Simulation summary

crystal  case  method  remark  result
non-crystalline InGaZnO$_{4}$ formed by cooling at 270 kelvin per picosecond  O atom (neighbours Zn at 1.92 Å (which has 4 O), Zn at 1.95 Å (4 O), Zn at 1.99 Å (4 O), Zn at 2.03 Å (4 O); 3.13 Å from the defect) at an O vacancy (charge +2; the missing O was bonded to 2 In and 2 Zn; nearest metals In at 2.2 Å, In at 2.4 Å, Zn at 2.7 Å, Zn at 2.9 Å and Zn at 3.1 Å), broadened by 1 eV, energy scale aligned to the experimental peak of ZnO  r2SCAN with a full core hole  not checked against measurements; a learned potential made the glass  oxygen K-edge photoabsorption cross section at peak 1 of 2 1.52 Mb; O K-edge XANES peak height (absolute cross section, 2nd of 2 peaks) 0.44 Mb
amorphous InGaZnO_x (In/Ga/Zn molar ratio 1/1/4)  O atom (neighbours Ga at 1.92 Å (which has 4 O), Ga at 1.98 Å (4 O), Zn at 2.06 Å (4 O), Zn at 2.09 Å (4 O); 1.46 Å from the defect) at an O vacancy (charge +2; the missing O was bonded to 1 In, 1 Ga and 2 Zn; nearest metals Zn at 1.7 Å, Zn at 2.1 Å, Ga at 2.3 Å, In at 2.7 Å and Zn at 3.1 Å), broadened by 1 eV, energy scale aligned to the experimental peak of ZnO  r2SCAN with a full core hole  not checked against measurements; a learned potential made the glass  cross-section at the top of the only O K-edge NEXAFS peak 1.56 Mb